With HSE06 on r²SCAN+rVV10 geometries, we obtain for Ti-substituted Pca2₁ Hf₀.₅Zr₀.₅O₂, 6.25% of cation sites ((111) film, 0% biaxial strain, Hf₁₅Zr₁₅Ti₂O₆₄ SQS cell, homogeneous polarization switching via the tetragonal phase) (remark: not checked against measurements) a ferroelectric switching energy barrier of 49.8 meV per formula unit.

Calculations on Pca2₁ ZrO₂ (coherent (nucleation-free) switching with polar-spacer role reversal, (111) film, +1% biaxial strain) with r2SCAN (remark: not checked against measurements) yield a ferroelectric switching energy barrier of 36.9 meV per formula unit and a half of the polarisation reversal 2P_s along the c-axis of 48.8 μC/cm².

With r²SCAN+rVV10, we obtain for wurtzite Ga0.75Sc0.25N with In on 2.08% of the cation sites (stress-free, one quasi-random Ga35Sc12InN48 cell, lowest unconstrained path found for polarization reversal in 48 formula units) (remark: not checked against measurements) a ferroelectric switching energy barrier of 94.7 meV per formula unit.

With PBEsol, we obtain for wurtzite AlN alloyed with Sc at 16.7% of the cation sites ((0001) layer, -1% biaxial strain, one quasi-random Al₄₀Sc₈N₄₈ structure, lowest polarization-inversion path found with no constraint on the path, 48 formula units) (remark: not checked against measurements) a ferroelectric switching energy barrier of 81.5 meV per formula unit.

Calculations on wurtzite AlN alloyed with Sc at 50% of the cation sites ((0001) layer, -1% biaxial strain, one quasi-random Al₂₄Sc₂₄N₄₈ structure, lowest polarization-inversion path found with no constraint on the path, 48 formula units) with r2SCAN (remark: not checked against measurements) yield a ferroelectric switching energy barrier of 51.9 meV per formula unit.

Calculations on polar orthorhombic (Pca21) Hf0.5Zr0.5O2 with Ce on 6.25% of the cation sites ((111) film at 0% biaxial strain, one quasi-random Hf15Zr15Ce2O64 cell, uniform polarization reversal with oxygen crossing the cation planes, through Pbcm) with r²SCAN+rVV10 (remark: not checked against measurements) yield a ferroelectric switching energy barrier of 149.4 meV per formula unit, a total energy change on polarization reversal with the dopant configuration frozen of 0.0 meV per formula unit, a half of the polarisation reversal 2P_s along the c-axis of 68.5 μC/cm² and a projection of the spontaneous electric polarisation onto the film normal of 39.9 μC/cm².

With r2SCAN, we obtain for wurtzite Al₀.₆₇Sc₀.₃₃N alloyed with B at 4.17% of the cation sites (zero stress, one Al₃₀Sc₁₆B₂N₄₈ SQS supercell, best unconstrained minimum-energy path found for switching 48 f.u.) (remark: not checked against measurements) a ferroelectric switching energy barrier of 46.8 meV per formula unit.

With LDA, we obtain for Hf₀.₅Zr₀.₅O₂ (polar orthorhombic, No. 29) doped with Ta on 6.25% of cation sites and N on 3.12% of anion sites (zero stress, one Hf₁₅Zr₁₅Ta₂O₆₂N₂ SQS supercell, best unconstrained minimum-energy path found for switching 32 f.u.) (remark: not checked against measurements) a ferroelectric switching energy barrier of 56.5 meV per formula unit.

With r2SCAN, we obtain for polar orthorhombic (Pca21) Hf0.5Zr0.5O2 with Al on 6.25% of the cation sites, Ge on 3.12% of the cation sites and compensating vacancies on 1.56% of the O sites (stress-free, one quasi-random Zr15Hf14Al2GeO63 cell, lowest unconstrained path found for polarization reversal in 32 formula units) (remark: not checked against measurements) a ferroelectric switching energy barrier of 18.5 meV per formula unit.

Calculations on polar orthorhombic Hf₀.₅Zr₀.₅O₂ (space group 29) with cation-site Sb at 18.8% and compensating O vacancies on 4.69% of the O sublattice (stress-free, single Hf₁₃Zr₁₃Sb₆O₆₁ special quasirandom structure, collective polarization reversal through the Pbcm intermediate with oxygen crossing the cation planes) with LDA (remark: not checked against measurements) yield a ferroelectric switching energy barrier of 157.4 meV per formula unit, a total energy change on polarization reversal with the dopant configuration frozen of 51.5 meV per formula unit and a half of the polarisation reversal 2P_s along the c-axis of 72.4 μC/cm².

Calculations on wurtzite GaN alloyed with B at 16.7% of the cation sites (film orientation (0001), biaxial strain +3%, one Ga₄₀B₈N₄₈ SQS, switching path: uniform, via layered hexagonal) with LDA (remark: not checked against measurements) yield a ferroelectric switching energy barrier of 380.0 meV per formula unit and a total energy change on polarization reversal with the dopant configuration frozen of 4.2 meV per formula unit.

Calculations on polar orthorhombic (Pca21) ZrO2 with Pb on 3.12% of the cation sites and compensating vacancies on 1.56% of the O sites (stress-free, one quasi-random Zr31PbO63 cell, lowest unconstrained path found for polarization reversal in 32 formula units) with r²SCAN+rVV10 (remark: not checked against measurements) yield a ferroelectric switching energy barrier of 39.9 meV per formula unit.